Simulation summary

formula & system & functional & remark & electron barrier (interface that the polarization points away from) [eV] & electron barrier (interface that the polarization points toward) [eV] & hole barrier (interface that the polarization points away from) [eV] & hole barrier (interface that the polarization points toward) [eV] \\
\hline
short-circuited Mo(110)/Hf0.5Zr0.5O2(001)/Mo(110) capacitor with a polar Pca2_1 film & thickness: 8 cation planes, alloy: ordered, electrodes: bcc Mo strained to the film, model: abrupt, single-domain, P reference: cubic fluorite, top interface: 100% Sc on the outermost cation sites and 1/2 O removed per site, P direction: bottom to top & LDA on r²SCAN+rVV10 geometries & the same calculation in HSE06 missed its lab check; the film became distorted at an interface & 1.21 & 0.58 & 2.76 & 3.39 \\
a shorted capacitor of polar (Pca21) HfO2 (111) between Ni(111) electrodes & 6 cation planes thick, fcc Ni strained to fit the film, abrupt single-domain model, polarization counted from cubic fluorite & LDA on r²SCAN+rVV10 geometries & the same calculation in HSE06 missed its lab check & 1.73 & 1.74 & 2.54 & 2.53 \\